Computed values

* VNbMoMn (space group P42/mmc): SevenNet-l3i5 (machine-learned potential) (remark: without LO-TO splitting) maximum zone-center phonon frequency (no LO-TO splitting) 241 cm^-1
* Sn2InAg3 (space group P6/mmm): DFT-PBEsol (remark: without LO-TO splitting) maximum zone-center phonon frequency (no LO-TO splitting) 172 cm^-1
* Zn2CuAu (space group Pmmn), -2.4% biaxial strain in the (001) plane, other dimensions held: DFT-r2SCAN (remark: without LO-TO splitting) maximum zone-center phonon frequency (no LO-TO splitting) 230 cm^-1
* Co8HfMg3 (space group P3m1): MACE-MPA-0 (machine-learned potential) (remark: without LO-TO splitting) maximum zone-center phonon frequency (no LO-TO splitting) 293 cm^-1
* La2Al (space group Pnma): PET-OMat-S (machine-learned potential) (remark: without LO-TO splitting) maximum zone-center phonon frequency (no LO-TO splitting) 216 cm^-1
* CoTaZrSi2 (space group I-4m2): SevenNet-l3i5 (machine-learned potential) (remark: without LO-TO splitting) maximum zone-center phonon frequency (no LO-TO splitting) 460 cm^-1
* orthorhombic indium tungstate: DFT-PBEsol (remark: without LO-TO splitting) maximum zone-center phonon frequency (no LO-TO splitting) 1014 cm^-1
* Ni2Co3Ru (space group Amm2): SevenNet-0 (machine-learned potential) (remark: without LO-TO splitting) maximum zone-center phonon frequency (no LO-TO splitting) 258 cm^-1
* Ni5Co2Fe5 (space group C2/m): DFT-PBEsol (remark: without LO-TO splitting) maximum zone-center phonon frequency (no LO-TO splitting) 300 cm^-1
* NbIr2Al5 (space group I4/mmm): DFT-PBEsol (remark: without LO-TO splitting) maximum zone-center phonon frequency (no LO-TO splitting) 381 cm^-1
* Rh7Si (space group Fm-3m): DFT-PBEsol (remark: without LO-TO splitting) maximum zone-center phonon frequency (no LO-TO splitting) 288 cm^-1
* BeCd5S2Te4 (space group P3m1): PET-OMat-S (machine-learned potential) (remark: without LO-TO splitting) maximum zone-center phonon frequency (no LO-TO splitting) 556 cm^-1
* ordered Cs2Rb0.5K0.5P (space group P-62m): PET-OMat-S (machine-learned potential) (remark: without LO-TO splitting) maximum zone-center phonon frequency (no LO-TO splitting) 130 cm^-1
* ordered Hg0.2Mg0.8O (space group I4/mmm): MACE-MPA-0 (machine-learned potential) (remark: without LO-TO splitting) maximum zone-center phonon frequency (no LO-TO splitting) 571 cm^-1
* ordered Cs0.5Rb0.5H (space group P4/mmm): PBEsol+D3(BJ) (remark: without LO-TO splitting) maximum zone-center phonon frequency (no LO-TO splitting) 761 cm^-1
* WRu3CoSi5 (space group P4mm): DFT-HSE06 (remark: without LO-TO splitting) maximum zone-center phonon frequency (no LO-TO splitting) 472 cm^-1
* Bi2In2Au5Co (space group P3m1): PET-OMat-S (machine-learned potential) (remark: without LO-TO splitting) maximum zone-center phonon frequency (no LO-TO splitting) 134 cm^-1
* Na4Cu2PSb (space group Amm2): DFT-PBEsol (remark: without LO-TO splitting) maximum zone-center phonon frequency (no LO-TO splitting) 359 cm^-1
* VTiAs2 (space group Pmc21): DFT-PBEsol (remark: without LO-TO splitting) maximum zone-center phonon frequency (no LO-TO splitting) 321 cm^-1
* LaSc6AlN8 (space group C2/m): PET-OMAD-S (machine-learned potential) (remark: without LO-TO splitting) maximum zone-center phonon frequency (no LO-TO splitting) 651 cm^-1
* PtCo (space group Amm2): PET-OMat-S (machine-learned potential) (remark: without LO-TO splitting) maximum zone-center phonon frequency (no LO-TO splitting) 213 cm^-1
* Pb3Te2Br2 (space group C2/m): DFT-PBEsol (remark: without LO-TO splitting) maximum zone-center phonon frequency (no LO-TO splitting) 120 cm^-1
* Li2IrMg (space group F-43m): PET-MAD-S 1.6 (machine-learned potential) (remark: without LO-TO splitting) maximum zone-center phonon frequency (no LO-TO splitting) 410 cm^-1
* CuSrH4 (space group I4/mcm): SevenNet-0 (machine-learned potential) (remark: without LO-TO splitting) maximum zone-center phonon frequency (no LO-TO splitting) 1561 cm^-1
* Pt3Co (space group Cmmm): EAM (force field) (remark: without LO-TO splitting) maximum zone-center phonon frequency (no LO-TO splitting) 214 cm^-1
* RhAgTl2Cl6 (space group Fm-3m): PET-OMAD-S (machine-learned potential) (remark: without LO-TO splitting) maximum zone-center phonon frequency (no LO-TO splitting) 323 cm^-1
* Sn5RuU (space group P4/mmm): MACE-MPA-0 (machine-learned potential) (remark: without LO-TO splitting) maximum zone-center phonon frequency (no LO-TO splitting) 164 cm^-1
* TiNi5 (space group Cmmm): SevenNet-l3i5 (machine-learned potential) (remark: without LO-TO splitting) maximum zone-center phonon frequency (no LO-TO splitting) 272 cm^-1
* BiSn3Pt4Ba2 (space group P-4m2): DFT-PBEsol (remark: without LO-TO splitting) maximum zone-center phonon frequency (no LO-TO splitting) 168 cm^-1
* C13H11Br2N2Sb (space group Cm), at 2 GPa: DFT-PBEsol (remark: without LO-TO splitting) maximum zone-center phonon frequency (no LO-TO splitting) 3115 cm^-1
* C7H9N (space group C2/c): PET-MAD-S 1.6+D3(BJ) (machine-learned potential) (remark: without LO-TO splitting) maximum zone-center phonon frequency (no LO-TO splitting) 3133 cm^-1
* SnHgAg2S4 (space group Ama2): SevenNet-l3i5 (machine-learned potential) (remark: without LO-TO splitting) maximum zone-center phonon frequency (no LO-TO splitting) 323 cm^-1